First-principles data

CHf2N (space group No. 166), -1% biaxial strain in the (0001) plane / PBE / electronic density of states near the Fermi level (within about 0.2 eV) 0.215 states/eV per atom / ⟨vF⟩ 9.218 10⁵ m/s
Sc-Au-Sn compound Sc2AuSn (space group No. 216) / PET-MAD-S 1.6 (machine-learned potential) / min. optical phonon freq. at Γ (imag. as negative) 79.54 cm⁻¹
Rh2Sb (space group Fm-3m) / PBEsol / electronic density of states near the Fermi level (within about 0.2 eV) 0.419 states/eV per atom / ⟨vF⟩ 6.992 10⁵ m/s / isotropic shear modulus μ (Hill approximation) 55.46 GPa / Young's modulus (Voigt–Reuss–Hill average) 150.8 GPa / C11 263.5 GPa / C12 136.9 GPa
PtPdSn2 (space group P-3m1) / PBE / electronic density of states near the Fermi level (within about 0.2 eV) 0.437 states/eV per atom / ⟨vF⟩ 8.513 10⁵ m/s / isotropic shear modulus μ (Hill approximation) 34.84 GPa / Young's modulus (Voigt–Reuss–Hill average) 94.78 GPa / C11 142.0 GPa / C12 105.7 GPa